Simulation summary

With DFT (r2SCAN), we obtain for a neutral Y vacancy in LaYOs4 (F-43m) (48-atom cell) a density of states within about 0.4 eV of the Fermi level of 1.092 states/eV per atom.
Calculations on a neutral C interstitial in BaInGe (P3m1) (27-atom cell) with DFT (r2SCAN) yield a density of states within about 0.4 eV of the Fermi level of 0.358 states/eV per atom.
Calculations on Hf2S2Se4Ta (#156) with rVV10 yield a density of states within about 0.4 eV of the Fermi level of 0.300 states/eV per atom.
Calculations on GeSiSn (#164) with WC yield a density of states within about 0.4 eV of the Fermi level of 0.225 states/eV per atom.
Calculations on a neutral Pd vacancy (VPd) in Cu6PdRh (#123) (32-atom cell) with DFT (r2SCAN) yield a density of states within about 0.4 eV of the Fermi level of 0.641 states/eV per atom.
Calculations on Hg4Po3Te (Pm-3m) with OFR2 yield a density of states within about 0.4 eV of the Fermi level of 0.539 states/eV per atom and an energy of mixing from HgPo and HgTe in the Fm-3m structure of 3.930 meV/atom.
With DFT (LDA), we obtain for A15 Mo3Sn (Pm-3n) a density of states within about 0.4 eV of the Fermi level of 0.591 states/eV per atom.
With OFR2, we obtain for vanadium substituting for Nb (site 1 of 4) in IrNb6W (#38) (1 in 24) a density of states within about 0.4 eV of the Fermi level of 0.749 states/eV per atom.
Calculations on Pb substituting for Sb (PbSb) (site 1 of 2) in Sb5Sc8Sn (#82) (1 in 10) with r²SCAN+SOC yield a density of states within about 0.4 eV of the Fermi level of 0.902 states/eV per atom.
With HSE12s, we obtain for Hf3Pd4Si4 (#71) a density of states within about 0.4 eV of the Fermi level of 0.243 states/eV per atom.
Calculations on Sc substituting for Sr (site 1 of 2) in BaSr2Cu (R3m) (1 in 14) with hybrid DFT (HSE06) yield a density of states within about 0.4 eV of the Fermi level of 0.925 states/eV per atom.
Calculations on Sn substituting for Ge (SnGe) in Al4GePt3Sr2 (#115) (1 in 4) with LDA (VWN) yield a density of states within about 0.4 eV of the Fermi level of 0.491 states/eV per atom.
Calculations on S substituting for Te (STe) (3-fold site) in Fe3Te4 (#148) (1 in 16) with DFT-PBEsol yield a density of states within about 0.4 eV of the Fermi level of 0.744 states/eV per atom, a spin polarisation near the Fermi level of 23.85 %, a net spin moment of the cell of 16.33 μB and a largest spin moment on one atom of 1.653 μB.
Calculations on Sn substituting for Nb (12-fold site) in Nb5Se4 (I4/m) (1 in 15) with MS-B86bl yield a density of states within about 0.4 eV of the Fermi level of 0.579 states/eV per atom.
Calculations on La8Sn5Te (#82) with DFT (r2SCAN) yield a density of states within about 0.4 eV of the Fermi level of 0.755 states/eV per atom.
Calculations on Ti4CuAl (P4/mmm) with r²SCAN+rVV10 yield a density of states within about 0.4 eV of the Fermi level of 0.820 states/eV per atom.